DFT-r2SCAN run on Sr2MoH2 [#69] finished: N(E) within ~0.4 eV of EF = 0.422 states/eV per atom, degree of spin polarisation around EF = -23.94 %, ω_max(Γ) of the simulation cell = 986.9 cm^-1
SevenNet-l3i5 (machine-learned potential) run on K2PdS2 [#36] (remark: without LO-TO splitting) finished: highest Γ-point phonon frequency = 296 cm^-1
DFT-PBEsol run on CaYZn2Ge2 [#164] finished: lowest optical phonon frequency at Γ (imaginary shown as negative) = 74.12 cm^-1
DFT (LDA) run on TaSi [#198] finished: N(E) within ~0.2 eV of EF = 0.340 states/eV per atom
r²SCAN+SOC run on CuBiOTe [#129], +1.5% uniaxial strain along [100] finished: N(E) within ~0.2 eV of EF = 0.102 states/eV per atom
PBEsol+DMFT run on manganese(II) telluride [#36], +1.6% uniaxial strain along [100] finished: largest local d moment surviving at long times in the paramagnet = 4.757 μ_B, largest instantaneous d-shell magnetic moment = 4.782 μ_B
optB88-vdW run on NiAuAl2 [#156] finished: N(E) within ~0.2 eV of EF = 0.460 states/eV per atom, mean carrier speed at the Fermi energy = 5.876 10⁵ m/s
LDA (VWN) run on TaRe3 [#10] finished: N(E) within ~0.2 eV of EF = 0.892 states/eV per atom, mean carrier speed at the Fermi energy = 5.143 10⁵ m/s